Within r2SCAN+rVV10 with HSE06 band edges, hexagonal Be(0001)/cubic LaAlO3(110), lattice match 2 (remark: this method failed a lab check: a barrier's change between two metals on one substrate) is found to have a φBn of 0.541 eV and a φBp of 4.33 eV.
Cu(111) on Li2O(110) (antifluorite structure) was studied in r2SCAN+rVV10 with HSE06 band edges, where its φBn equals 3.69 eV.
Within r2SCAN+rVV10 with HSE06 band edges, Fm-3m Au(100) on Immm Na2PtO2(011), fit 4 (remark: this method failed a lab check: a barrier's change between two metals on one substrate) is found to have a φBn of 2.37 eV and a φBp of 0.814 eV.
Within r2SCAN+rVV10 with HSE06 band edges, 1L MoSi2N4 on a Sn(101) electrode (remark: this method failed a lab check: a barrier's change between two contacts, against spectra) is found to have a φBn of 0.454 eV and a φBp of 1.92 eV.
Fm-3m Rh(111) on P3121 AlPO4(0001) was studied in r2SCAN+rVV10 with HSE06 band edges (remark: this method failed a lab check: a barrier's change between two metals on one substrate), where its φBn equals 3.77 eV and its φBp equals 4.07 eV.
Within r2SCAN+rVV10 with HSE06 band edges, tetragonal Mo5Si3(100)/cubic CaSe(100) (remark: this method failed a lab check: a barrier's change between two metals on one substrate) is found to have a φBn of 0.737 eV and a φBp of 2.11 eV.
Within r2SCAN+rVV10 with HSE06 band edges, MAX-phase Zr2InN(0001)/cubic BN(110) (remark: this method failed a lab check: a barrier's change between two metals on one substrate) is found to have a φBn of 2.98 eV and a φBp of 2.81 eV.
bcc Na(110)/cubic ZnSe(110) was studied in r2SCAN+rVV10 with HSE06 band edges (remark: this method failed a lab check: a barrier's change between two metals on one substrate), where its φBn equals 0.306 eV and its φBp equals 2.04 eV.
R-3m Ti5Al2C3(0001) on P-3m1 HfS2(0001) was studied in r2SCAN+rVV10 with HSE06 band edges (remark: this method failed a lab check: a barrier's change between two metals on one substrate), where its φBn equals 0.242 eV and its φBp equals 1.60 eV.
Within r2SCAN+rVV10 with HSE06 band edges, Pm-3m Ni3Ge(100) on P4/ncc Sr3SiO5(100) (remark: this method failed a lab check: a barrier's change between two metals on one substrate) is found to have a φBn of 3.30 eV and a φBp of 2.31 eV.
Within r2SCAN+rVV10 with HSE06 band edges, α-Al(111)/triclinic Nb2Se9(010), lattice match 2 (remark: this method failed a lab check: a barrier's change between two metals on one substrate) is found to have a φBn of 0.972 eV and a φBp of 0.517 eV.
Within r2SCAN with HSE06 band edges, In2AsP(110) contacted by Sc (remark: this method failed a lab check: a barrier's change between two contacts on one III–V crystal; this method failed a lab check: a barrier's change between two nitrides or other such compounds on Si or Ge) is found to have a φBn of -0.0785 eV and a φBp of 0.829 eV.
Within r2SCAN with HSE06 band edges, InAs(110) contacted by Ca (remark: this method failed a lab check: a barrier's change between two contacts on one III–V crystal; this method failed a lab check: a barrier's change between two nitrides or other such compounds on Si or Ge) is found to have a φBn of -0.352 eV and a φBp of 0.601 eV.
Within r2SCAN+rVV10 with HSE06 band edges, Pm-3m VTc(110) on F-43m GaP(110) (remark: this method failed a lab check: a barrier's change between two metals on one substrate) is found to have a φBn of 1.00 eV and a φBp of 1.21 eV.
Fm-3m Au(100) on P63/mmc LaSeF(10-10) was studied in r2SCAN+rVV10 with HSE06 band edges (remark: this method failed a lab check: a barrier's change between two metals on one substrate), where its φBn equals 1.64 eV and its φBp equals 0.807 eV.
Ni(111) on InTaO4(010) (wolframite structure) was studied in r2SCAN+rVV10 with HSE06 band edges, where its φBn equals 1.88 eV.
Within r2SCAN+rVV10 with HSE06 band edges, LiYF4(112) (scheelite structure) with a Ni(111) overlayer is found to have a φBn of 4.10 eV.
Experiment gives Pt on Ga2O3 (β) a Schottky barrier for electrons of 1.2 eV (single crystal, n-type, unintentionally doped). Ga2O3(010) (β-gallia structure) with a Pt(111) overlayer was studied in r2SCAN+rVV10 with HSE06 band edges, where its φBn equals 1.64 eV.
rhombohedral Ni3Se2(10-11)/cubic BaS(100) was studied in r2SCAN+rVV10 with HSE06 band edges (remark: this method failed a lab check: a barrier's change between two metals on one substrate), where its φBn equals 1.46 eV and its φBp equals 1.60 eV.
Within r2SCAN+rVV10 with HSE06 band edges, Rh(111) on KCl(110) (rock salt structure) is found to have a φBn of 2.78 eV.
fcc Cu(110)/tetragonal AgGaSe2(101) was studied in r2SCAN+rVV10 with HSE06 band edges (remark: this method failed a lab check: a barrier's change between two metals on one substrate), where its φBn equals 0.176 eV and its φBp equals 1.21 eV.
Within r2SCAN+rVV10 with HSE06 band edges, Fm-3m TiN(100) on P4/nmm BaZrN2(001), fit 2 (remark: this method failed a lab check: a barrier's change between two metals on one substrate) is found to have a φBn of 1.15 eV and a φBp of 0.838 eV.
rhombohedral Ni3Se2(01-12)/monoclinic InTaO4(110) was studied in r2SCAN+rVV10 with HSE06 band edges (remark: this method failed a lab check: a barrier's change between two metals on one substrate), where its φBn equals 2.12 eV and its φBp equals 3.24 eV.
Pm-3m YPd3(100) on I41/amd HfSiO4(110) was studied in r2SCAN+rVV10 with HSE06 band edges (remark: this method failed a lab check: a barrier's change between two metals on one substrate), where its φBn equals 2.00 eV and its φBp equals 5.29 eV.
Within r2SCAN+rVV10 with HSE06 band edges, monolayer InSe on Pt3Sn(111) (remark: this method failed a lab check: a barrier's change between two contacts, against spectra) is found to have a φBn of 0.655 eV and a φBp of 1.76 eV.
Within r2SCAN+rVV10 with HSE06 band edges, hexagonal Zr(0001)/monoclinic Ba2ZnO3(010) (remark: this method failed a lab check: a barrier's change between two metals on one substrate) is found to have a φBn of 1.67 eV and a φBp of 2.80 eV.
α-Al(111)/rhombohedral RbSmO2(0001) was studied in r2SCAN+rVV10 with HSE06 band edges (remark: this method failed a lab check: a barrier's change between two metals on one substrate; 4f levels left out), where its φBn equals 4.19 eV and its φBp equals 0.693 eV.
Fm-3m Rh(100) on P4/nmm WO3(001) was studied in r2SCAN+rVV10 with HSE06 band edges (remark: this method failed a lab check: a barrier's change between two metals on one substrate), where its φBn equals -0.438 eV and its φBp equals 2.10 eV.
Within r2SCAN+rVV10 with HSE06 band edges, Al2O3(100) (β-gallia structure) with a CuPd(110) overlayer is found to have a φBn of 2.98 eV.
Within r2SCAN with HSE06 band edges, V3Si on GaP(001) (remark: this method failed a lab check: a barrier's change between two contacts on one III–V crystal; this method failed a lab check: a barrier's change between two nitrides or other such compounds on Si or Ge) is found to have a φBn of 1.22 eV and a φBp of 1.02 eV.
AlP(001) contacted by Os was studied in r2SCAN with HSE06 band edges (remark: this method failed a lab check: a barrier's change between two contacts on one III–V crystal; this method failed a lab check: a barrier's change between two nitrides or other such compounds on Si or Ge), where its φBn equals 0.590 eV and its φBp equals 1.67 eV.
Within r2SCAN+rVV10 with HSE06 band edges, Pm-3m YAg(100) on Fd-3m CoAl2O4(100) (remark: this method failed a lab check: a barrier's change between two metals on one substrate) is found to have a φBn of 2.24 eV and a φBp of 2.85 eV.